Calculated properties

Task: estimate the r²SCAN result for monoclinic Sc$_{6}$As$_{2}$TeS$_{3}$ [#12].
Answer: EFG V$_{zz}$ (As) 0.61 ×10²¹ V/m², electric field gradient asymmetry η at the arsenic nucleus 0.84, magnitude of the As quadrupole coupling constant 4.61 MHz, position of the highest-frequency peak in the arsenic NQR spectrum 2.56 MHz, EFG V$_{zz}$ (Te) 2.43 ×10²¹ V/m² and electric field gradient asymmetry η at the tellurium nucleus 0.83

Q: What does r²SCAN give for orthorhombic calcium scandium selenide (Ca$_{3}$ScSe$_{4}$) [#65]?
A: The EFG V$_{zz}$ (Sc) is -0.35 ×10²¹ V/m², the electric field gradient asymmetry η at the scandium nucleus is 0.75, the magnitude of the Sc quadrupole coupling constant is 1.84 MHz and the position of the highest-frequency peak in the scandium NQR spectrum is 0.370 MHz.

Task: estimate the r²SCAN result for orthorhombic chromium rhodium germanide (Cr$_{5}$Rh$_{6}$Ge) [#71].
Answer: EFG V$_{zz}$ (Ge) 2.46 ×10²¹ V/m², electric field gradient asymmetry η at the germanium nucleus 0.08, magnitude of the Ge quadrupole coupling constant 11.7 MHz and position of the highest-frequency peak in the germanium NQR spectrum 1.94 MHz

Task: estimate the r²SCAN result for orthorhombic indium tin sulfide (InSn$_{2}$S$_{3}$) [#71].
Answer: EFG V$_{zz}$ (In) -0.21 ×10²¹ V/m², electric field gradient asymmetry η at the indium nucleus 0.19, magnitude of the In quadrupole coupling constant 3.91 MHz and position of the highest-frequency peak in the indium NQR spectrum 0.649 MHz